1. AlB2-type TaB2 [P6/mmm]: rev-vdW-DF2 highest phonon frequency, without LO-TO splitting 796 cm-1, zero-point energy 0.084 eV/atom, vibrational entropy at 298 K per mole of formula units 48.9 J/(mol K)
2. ZrBr$_3$ (zirconium bromide) [P6$_3$/mcm, No. 193]: rev-vdW-DF2 (remark: has imaginary modes; open d shells are described poorly without a U) highest phonon frequency, without LO-TO splitting 247 cm-1, zero-point energy 0.022 eV/atom, vibrational entropy at 298 K per mole of formula units 174.9 J/(mol K)
3. Nb$_2$P (niobium phosphide) [Pmma, No. 51]: rev-vdW-DF2 highest phonon frequency, without LO-TO splitting 447 cm-1, zero-point energy 0.044 eV/atom, vibrational entropy at 298 K per mole of formula units 76.6 J/(mol K)
4. V2P [Pnma]: rev-vdW-DF2 highest phonon frequency, without LO-TO splitting 497 cm-1, zero-point energy 0.051 eV/atom, vibrational entropy at 298 K per mole of formula units 67.1 J/(mol K)
5. TaBr$_5$ (tantalum bromide) [Pnma, No. 62]: rev-vdW-DF2 highest phonon frequency, without LO-TO splitting 261 cm-1, zero-point energy 0.021 eV/atom, vibrational entropy at 298 K per mole of formula units 275.9 J/(mol K)
6. AlB2-type VB2 [P6/mmm]: rev-vdW-DF2 highest phonon frequency, without LO-TO splitting 942 cm-1, zero-point energy 0.099 eV/atom, vibrational entropy at 298 K per mole of formula units 31.8 J/(mol K)
7. CrB-type ScSi [Cmcm, No. 63]: rev-vdW-DF2 highest phonon frequency, without LO-TO splitting 391 cm-1, zero-point energy 0.047 eV/atom, vibrational entropy at 298 K per mole of formula units 46.2 J/(mol K)
8. NbI3 [P63/mcm]: rev-vdW-DF2 (remark: has imaginary modes; open d shells are described poorly without a U) highest phonon frequency, without LO-TO splitting 202 cm-1, zero-point energy 0.018 eV/atom, vibrational entropy at 298 K per mole of formula units 194.5 J/(mol K)
9. PdBr$_2$ (palladium bromide) [C2/c, No. 15]: rev-vdW-DF2 (remark: has imaginary modes) highest phonon frequency, without LO-TO splitting 256 cm-1, zero-point energy 0.024 eV/atom, vibrational entropy at 298 K per mole of formula units 128.8 J/(mol K)
10. Rh3P2 [P-4m2]: rev-vdW-DF2 (remark: has imaginary modes) highest phonon frequency, without LO-TO splitting 406 cm-1, zero-point energy 0.038 eV/atom, vibrational entropy at 298 K per mole of formula units 151.0 J/(mol K)
11. VF$_4$ (vanadium fluoride) [P2$_1$/c, No. 14]: rev-vdW-DF2 (remark: has imaginary modes; open d shells are described poorly without a U) highest phonon frequency, without LO-TO splitting 816 cm-1, zero-point energy 0.058 eV/atom, vibrational entropy at 298 K per mole of formula units 119.3 J/(mol K)
12. CsCl-type RuSi: rev-vdW-DF2 highest phonon frequency, without LO-TO splitting 460 cm-1, zero-point energy 0.044 eV/atom, vibrational entropy at 298 K per mole of formula units 48.9 J/(mol K)
13. TaF$_5$ (tantalum fluoride) [C2/m, No. 12]: rev-vdW-DF2 (remark: has imaginary modes) highest phonon frequency, without LO-TO splitting 736 cm-1, zero-point energy 0.054 eV/atom, vibrational entropy at 298 K per mole of formula units 166.6 J/(mol K)
14. α-Ta2C [P-3m1]: rev-vdW-DF2 highest phonon frequency, without LO-TO splitting 676 cm-1, zero-point energy 0.059 eV/atom, vibrational entropy at 298 K per mole of formula units 72.4 J/(mol K)
15. palladosilicide (Pd$_2$Si): rev-vdW-DF2 highest phonon frequency, without LO-TO splitting 402 cm-1, zero-point energy 0.034 eV/atom, vibrational entropy at 298 K per mole of formula units 101.3 J/(mol K)
16. Nb$_3$B$_4$ (niobium boride) [Immm, No. 71]: rev-vdW-DF2 highest phonon frequency, without LO-TO splitting 741 cm-1, zero-point energy 0.079 eV/atom, vibrational entropy at 298 K per mole of formula units 101.4 J/(mol K)
17. brookite TiO$_2$: rev-vdW-DF2 highest phonon frequency, without LO-TO splitting 861 cm-1, zero-point energy 0.070 eV/atom, vibrational entropy at 298 K per mole of formula units 50.7 J/(mol K)
18. V$_8$C$_7$ (vanadium carbide) [P4$_3$32, No. 212]: rev-vdW-DF2 highest phonon frequency, without LO-TO splitting 797 cm-1, zero-point energy 0.084 eV/atom, vibrational entropy at 298 K per mole of formula units 197.8 J/(mol K)
19. D022 Al$_3$Ti: rev-vdW-DF2 highest phonon frequency, without LO-TO splitting 372 cm-1, zero-point energy 0.046 eV/atom, vibrational entropy at 298 K per mole of formula units 91.6 J/(mol K)
20. Mo$_3$B$_2$ (molybdenum boride) [P4/mbm, No. 127]: rev-vdW-DF2 highest phonon frequency, without LO-TO splitting 592 cm-1, zero-point energy 0.060 eV/atom, vibrational entropy at 298 K per mole of formula units 102.4 J/(mol K)
21. fluorite-type CoSi2 [Fm-3m]: rev-vdW-DF2 highest phonon frequency, without LO-TO splitting 386 cm-1, zero-point energy 0.052 eV/atom, vibrational entropy at 298 K per mole of formula units 63.6 J/(mol K)
22. cubic VN: rev-vdW-DF2 (remark: has imaginary modes) highest phonon frequency, without LO-TO splitting 636 cm-1, zero-point energy 0.059 eV/atom, vibrational entropy at 298 K per mole of formula units 55.6 J/(mol K)
23. Hf$_2$P (hafnium phosphide) [Pnnm, No. 58]: rev-vdW-DF2 highest phonon frequency, without LO-TO splitting 358 cm-1, zero-point energy 0.034 eV/atom, vibrational entropy at 298 K per mole of formula units 98.4 J/(mol K)
24. η2-CuAl [C2/m, No. 12]: rev-vdW-DF2 highest phonon frequency, without LO-TO splitting 381 cm-1, zero-point energy 0.037 eV/atom, vibrational entropy at 298 K per mole of formula units 58.4 J/(mol K)